{"compound": "TeSe5", "space_group": "C2", "system": "at 600 K", "method": "r2SCAN+rVV10", "frequency at 50% cumulative lattice thermal conductivity [cm⁻¹]": 33, "frequency at 90% cumulative lattice thermal conductivity [cm⁻¹]": 86}